1. α-cristobalite SiO2(101) slab terminated by 4.9 single Si–OH groups per nm² of surface, etch step (*NH)(*O)2SiF + HF(g) + NH3(g) → (*NH)(*O)SiF2 + *OH + NH3(g) (HF breaking the Si-O back bond, with NH3 as the proton's relay; NH in place of one of the site's O neighbours), simulation cell of 1.63 nm²: RPBE//r2SCAN+rVV10 (remark: not checked against measurements; a better way to the gas may need less) desorption energy E_des of the volatile product 0.18 eV
2. clean p(2×2)-reconstructed Si(100) surface with buckled dimers, etch step (*Si)2(*SiF)SiF → the surface without it + SiF2(g) (SiF2 leaving, with its neighbour's F; once the site has reacted with 1 F2), surface area of 1.18 nm² per cell: rev-vdW-DF2//r2SCAN+rVV10 (remark: r2SCAN+rVV10 missed its lab check on desorption; for the first to leave a perfect terrace; its electronic state is in doubt; other bonds change too) desorption energy of the product molecule 1.33 eV
3. Si0.5Ge0.5(100)(2×1) with one Cl per dimer atom, etch step (*Ge)(*Si)SiCl2 → the surface without it + SiCl2(g) (SiCl2 leaving; once the site has reacted with 1 HCl), surface area of 1.22 nm² per cell: HSE06-D3(BJ)//r2SCAN+rVV10 (remark: r2SCAN+rVV10 missed its lab check on desorption; includes the strain of a crowded layer; one random arrangement of the alloy; the product is barely a minimum) desorption energy of the product molecule 0.91 eV
4. β-Si3N4(0001) with 6.0 surface NH2 and 6.0 surface NH species per square nanometre, reaction N-H* + SiH(NMe2)3 → N-Si(NMe2)3* + H2 (first ligand exchange), A = 1.50 nm² per surface cell: ωB97M-V//r2SCAN+rVV10 with a CCSD(T) cluster correction (remark: not checked against measurements; includes a rearrangement after desorption) desorption energy E_des (gaseous product) -0.53 eV